First-principles data

Within r²SCAN, IrF4 (P212121) is found to have a mean Bader basin volume V_Bader of Ir of 12.2 Å³ and a mean Bader basin volume V_Bader of F of 12.6 Å³. Within r²SCAN+rVV10, BiPd₂Ba₂ (C2/c, No. 15) is found to have a mean Bader basin volume V_Bader of Ba of 26.9 Å³, a mean Bader basin volume V_Bader of Pd of 25.9 Å³ and a mean Bader basin volume V_Bader of Bi of 34.9 Å³. Zn₂Pr (Imma, No. 74) was studied in r²SCAN, where its mean Bader basin volume V_Bader of Pr equals 22.8 Å³ and its mean Bader basin volume V_Bader of Zn equals 20.9 Å³. Within r²SCAN+rVV10, In₃AgK₂Se₆ (C2/c, No. 15) is found to have a mean Bader basin volume V_Bader of K of 22.2 Å³, a mean Bader basin volume V_Bader of Ag of 23.7 Å³, a mean Bader basin volume V_Bader of In of 20.9 Å³ and a mean Bader basin volume V_Bader of Se of 37.7 Å³.